{"formula": "W2CrRuN4", "sg": "P3m1", "xc": "rMS-RPBEl", "density of electronic states g(E) within roughly 0.2 eV on either side of the Fermi level [states/eV per atom]": 0.588}
{"formula": "YGaN2", "sg": "C2/m", "xc": "r2SCAN", "calculated density [g/cm³]": 6.218, "average nearest-neighbor distance [Å]": 2.071, "lattice parameter a [Å]": 5.500, "b [Å]": 10.29, "lattice parameter c [Å]": 5.431, "lattice angle β of the conventional cell [deg]": 103.4}
{"formula": "HfPdNi2Si4", "sg": "Pm", "case": "+2.4% [001] uniaxial strain", "xc": "mBEEF", "computed band gap Eg [eV]": 0.0}
{"formula": "RePd6Au2", "sg": "C2/m", "case": "+0.5% biaxial strain in the (010) plane", "xc": "r2SCAN", "reflectivity at 589 nm [%]": 68.77, "n(589 nm)": 2.890, "extinction coefficient k at 589 nm": 4.677, "n(193 nm)": 1.081, "extinction coefficient k at 193 nm": 1.709}
{"formula": "Cu2GeSe2Te", "sg": "Imm2", "xc": "HSE06", "remark": "doubtful", "computed band gap Eg [eV]": 0.6}
{"formula": "Cd2Mg3S3Se2", "sg": "Imm2", "xc": "PET-OMAD-S (machine-learned potential)", "ΔEf [eV/atom]": -1.0}
{"formula": "TiNb2AlC2", "sg": "P6_3/mmc", "xc": "HSE06", "frequency of the lowest Γ-point optical mode (negative values denote imaginary frequencies) [cm^-1]": 77.22}
{"formula": "BaZrPI", "sg": "R3m", "xc": "MS0", "remark": "doubtful: the average over energy may be far from the value at the Fermi level itself, and can even change the other way", "density of electronic states g(E) within roughly 0.2 eV on either side of the Fermi level [states/eV per atom]": 0.318}
{"formula": "C3H9ClSn", "sg": "P2_1/m", "xc": "r2SCANh", "computed band gap Eg [eV]": 5.9}
{"formula": "HfZrMoSe6", "sg": "R3", "xc": "optB88-vdW", "remark": "doubtful: it includes the strain energy of another functional's geometry", "ΔEf [eV/atom]": -1.0}
{"formula": "RbCrS2O8", "sg": "P-3", "case": "shear strain of +3.6% between the [0001] and [1-100] directions", "xc": "Hartree-Fock", "largest local magnetic moment (spin contribution) [Bohr magnetons]": 2.924}
{"formula": "Ti6CoCu", "sg": "I4/mmm", "xc": "LDA", "remark": "doubtful: it includes the strain energy of another functional's geometry", "ΔEf [eV/atom]": -0.1}
{"formula": "C6H2B2Cl2O4", "sg": "P-1", "xc": "rVV10", "ΔEf [eV/atom]": -0.9}
{"formula": "ZnGa2S4", "sg": "P-3m1", "case": "at 8 GPa", "xc": "HSE06+D3", "ΔV/V [%]": -13.46}
{"formula": "SbSe2", "sg": "C2/m", "xc": "LDA", "remark": "doubtful", "electron effective mass [m₀]": 0.25}
{"formula": "β-WB", "sg": "Cmcm", "case": "(001) plane strained biaxially by +1.2%", "xc": "HSE03", "density of electronic states g(E) within roughly 0.2 eV on either side of the Fermi level [states/eV per atom]": 0.353, "average Fermi velocity [10⁵ m/s]": 7.442, "strain energy Es [meV/atom]": 6.197, "direction-averaged in-plane stress σip (positive for tension) [GPa]": 7.812}
{"formula": "CsRbAg6Te4", "sg": "C2/m", "case": "+0.8% uniaxial strain along [001]", "xc": "HSE06", "computed Eg^dir [eV]": 2.960, "strain energy Es [meV/atom]": 0.084, "uniaxial stress (tension positive) [GPa]": 0.086}
{"formula": "SrAgAuSiTe3Se", "sg": "P1", "xc": "r2SCAN", "average volume per atom [Å³/atom]": 30}
{"formula": "cubic antiperovskite Ba3SnO", "case": "(001) plane strained biaxially by -3%", "xc": "PBEsol", "strain energy Es [meV/atom]": 16.96, "direction-averaged in-plane stress σip (positive for tension) [GPa]": -3.095}
{"formula": "CeZnPb", "sg": "P6_3/mmc", "xc": "r2SCAN", "magnetic moment per atom [Bohr magnetons per atom]": 0.4}
{"formula": "Cs2KSnOF5", "sg": "I4mm", "case": "-0.8% [110] uniaxial strain", "xc": "PBEsol", "average volume per atom [Å³/atom]": 19}
{"formula": "Sc2GeO4", "sg": "Fd-3m", "xc": "PBEsol", "remark": "doubtful: the cell is unstable against strain in DFT", "bulk modulus B0 [GPa]": 141}
{"formula": "NbAu5", "sg": "Cmmm", "case": "(001) plane strained biaxially by +1%", "xc": "PBEsol", "density of electronic states g(E) within roughly 0.2 eV on either side of the Fermi level [states/eV per atom]": 0.851, "strain energy Es [meV/atom]": 0.804, "direction-averaged in-plane stress σip (positive for tension) [GPa]": 0.951}
{"formula": "Al3AuO6", "sg": "P-1", "case": "at 2 GPa", "xc": "PBEsol", "reflectivity at 589 nm [%]": 18.40, "n(589 nm)": 2.483, "extinction coefficient k at 589 nm": 0.197, "n(193 nm)": 1.653, "extinction coefficient k at 193 nm": 0.795}